compound & system & functional & remark & optical permittivity along a & optical permittivity along b & optical permittivity along c \\
\hline
rutile-phase TiO$_{2}$ & (001) epi film, biaxial strain -3%, SG P42/mnm, ideal rutile axes a ≤ b & PBEsol on r²SCAN+rVV10 geometries & this method missed its lab check & 7.69 & 7.69 & 8.64 \\
rutile TiO2 with 2 Al for Ti and 1 O vacancy in 8 formula units & lowest arrangement found, (001) film at -2% biaxial strain, space group Cm, the ideal rutile cell's axes a ≤ b & PBEsol & the same calculation in PBEsol on the r2SCAN+rVV10 structure missed its lab check & 5.66 & 5.66 & 6.50 \\